Simulation summary

1. low-density a-InGaZnO4 (ρ = 5.53 g/cm³), In atom (neighbours O at 2.10, 2.11, 2.11, 2.19 and 2.21 Å; nearest metal Ga at 3.12 Å; 5.01 Å from the defect) at an O vacancy (charge +1; the missing O was bonded to 3 In and 1 Ga; nearest metals In at 1.7 Å, Ga at 2.0 Å, In at 2.5 Å, In at 2.5 Å and Zn at 3.3 Å): HSE06 on r2SCAN geometries (remark: not checked against measurements; a learned potential made the glass; this method's Ga and In couplings were 30 to 70% too small in two measured radicals; the isotropic part lacks core polarization; this form is never the stable one in HSE06) A_iso(¹¹⁵In) 128 MHz, ¹¹⁵In hyperfine coupling tensor principal component (smallest in magnitude) 125 MHz, intermediate-magnitude principal value of the ¹¹⁵In hyperfine tensor 125 MHz, ¹¹⁵In hyperfine interaction along the principal axis of strongest coupling 134 MHz